DFT results

Within PBE+D3(BJ), NbOBrI (C2) is found to have a cell length a of 15.07 Å, a b lattice parameter of 3.885 Å, a c of 7.190 Å, a calculated density of 5.227 g/cm³, an average nearest-neighbor distance of 2.286 Å and a β angle of the conventional unit cell of 107.6 °.